crystal, symmetry, system, method, remark, result
rhombohedral ScLiCs2Cl6, "R-3m, No. 166", "Zr dopant on a Sc site, site 3b at 0 0 0.5", HSE06, further charges may be stable, (+/0) donor level above the valence band 3.98 eV; (+/0) donor level below the conduction band 1.43 eV
monoclinic Ca3Ge2As4, "P2_1/c, No. 14", "Ge vacancy defect, site 4e at 0.21 0.63 0.03, in the growth that favours it most", r²SCAN with HSE06 band edges, further charges may be stable, "E_f(q = +2, EF = E_VBM) 0.68 eV; E_f(q = 0, EF = E_VBM) 1.43 eV; E_f(q = -1, EF = E_VBM) 2.83 eV; E_f(q = -2, EF = E_VBM) 3.58 eV; E_f(q = -3, EF = E_VBM) 4.06 eV; E_f(q = -4, EF = E_VBM) 5.14 eV"
rhombohedral ZnCdSe2, "R3m, No. 160", Li dopant on a Zn site, HSE06, -, (0/-) acceptor level above the valence band 0.09 eV; (0/-) acceptor level below the conduction band 1.64 eV
cubic Sn7Ir3, "Im-3m, No. 229", "neutral Ir vacancy defect, Ir-rich", r²SCAN, -, unrelaxed defect formation energy 2.80 eV; ΔM_tot 0.0 μB